compound & symmetry & system & method & result \\
\hline
Hf3ZrN3 & R3m & (11-20) surface, 6.4 Å film & DFT-PBEsol & near-Fermi-level density of states (DOS, window half-width ≈ 0.2 eV) 0.606 states/eV per atom \\
Ag2 Au3 In3(10-11) surface & #193 & 11.0 Å film & DFT-PBEsol & near-Fermi-level density of states (DOS, window half-width ≈ 0.2 eV) 0.346 states/eV per atom \\
Fe1 Ni2(10-10) surface & #189 & 17.6 Å film & MS-PBEl & near-Fermi-level density of states (DOS, window half-width ≈ 0.2 eV) 0.888 states/eV per atom; spin polarization near the Fermi level -64.44 %; highest spin magnetic moment among all atomic sites 3.033 Bohr magnetons \\
Y3AgZn2 & P4/mmm & (101) surface, 6.7 Å film & DFT-r2SCAN & near-Fermi-level density of states (DOS, window half-width ≈ 0.2 eV) 1.093 states/eV per atom \\